Computed values

| Formula | Space group | System | Functional | Remark | ∫(ρ↑ − ρ↓) dV over the atom's Voronoi cell [electrons] |
|---|---|---|---|---|---|
| cubic C | Fd-3m | pair made of an O substitutional and a Ge substitutional, charge +1, spin 1/2, about Cs symmetry, nucleus: C with 4 C at 1.48 to 1.55 Å, 1.48 Å from the atom with the most spin, mean of 2 alike | r²SCAN on HSE06 geometries | - | -0.004 |
| anatase TiO2 | - | Ti-site Sc, charge 0, spin 1/2, about C2v symmetry, nucleus: Sc with 6 O at 2.03 to 2.24 Å, part of the defect, 2.24 Å from the atom with the most spin | DD-PBE0 on HSE06 geometries | a lower, rearranged state exists | -0.004 |